When Ta2NbGa2 (No. 127) is calculated with LDA (remark: doubtful: it includes the strain energy of another functional's geometry), the heat of formation is -0.3 eV per atom.
We ran PBEsol on PbSnO3 (R-3) and found that its c33 is 18.39 GPa, its c44 is 17.85 GPa, its Voigt-Reuss-Hill Poisson ratio ν_VRH is 0.253, its isotropic aggregate VP is 3.076 km/s, its transverse sound velocity vt of the polycrystalline aggregate is 1.770 km/s and its Debye temperature from elastic wave velocities is 230.0 K.
We ran DD-r2SCANH on SrGeSeO6 (P312) (on the lattice of SrGeTeO6) and found that its theoretical VBM–CBM gap is 5.5 eV.
We ran PBEsol on ZrPdGeSi (Pmn21) and found that its lowest optical phonon frequency at Γ (imaginary shown as negative) is 62.13 cm^-1.
When D022 VPd3 is calculated with r2SCAN, the density of states N(E) averaged over approximately EF ± 0.2 eV is 0.812 states/eV per atom, the average electron speed at the Fermi level is 3.342 10⁵ m/s, the spin polarisation near the Fermi level is 42.40 % and the maximum site-projected spin moment is 1.472 Bohr magnetons.
We ran PET-OMAD-S (machine-learned potential) on ZnInGaS4 (No. 82) (remark: without LO-TO splitting) and found that its maximum zone-center phonon frequency (no LO-TO splitting) is 353 cm^-1.
We ran WC on TaRu2 (P63/mmc) and found that its density of states N(E) averaged over approximately EF ± 0.2 eV is 0.947 states/eV per atom.
We ran r2SCAN on SrMgAu2In2 (No. 164) and found that its density of states N(E) averaged over approximately EF ± 0.2 eV is 0.360 states/eV per atom.
When Sr2AuN (No. 160) is calculated with HSE06, the lattice constant a is 3.870 Å, the lattice parameter c is 22.74 Å, the density ρ is 6.524 g/cc and the average nearest-neighbor distance is 2.782 Å.
When CsRbTlInO4 (No. 10) is calculated with r2SCAN+D4, the average electron effective mass is 0.32 m_e.
When Zn2CdO3 (No. 36) is calculated with r2SCAN, the density ρ is 6.152 g/cc, the average nearest-neighbor distance is 2.005 Å, the lattice constant a is 10.12 Å, the cell length b is 5.832 Å, the lattice parameter c is 5.327 Å and the avg. distance from Zn to its 4 NNs is 1.971 Å.
We ran PBEsol0 on HfSn2S4Se2 (No. 8) and found that its theoretical minimum direct energy gap is 2.174 eV.
When Rb2TaSCl5 (No. 107) is calculated with PBEsol, the bulk modulus K is 13 GPa.
We ran HSE06+BSE on K2NiF4-type Ca2SiO4 and found that its BSE refractive index at 589 nm is 1.877. When Ca2SiO4 (larnite) is measured, the refractive index is 1.715 (at 589 nm, single tabulated value).
We ran sX-LDA on Rb2KInBr4 (No. 10) (uniaxial strain ∥ [001]: +2%, transverse dimensions constant) and found that its theoretical minimum direct energy gap is 3.553 eV.
When SrPtGa3 (No. 107) (at 5 GPa) is calculated with r2SCAN (remark: doubtful: two programs disagree under PBEsol), the density ρ is 8.479 g/cc.